ZnEuSi (Immm), -1.6% (100) biaxial strain by PBEsol -> computed Eg 0.0 eV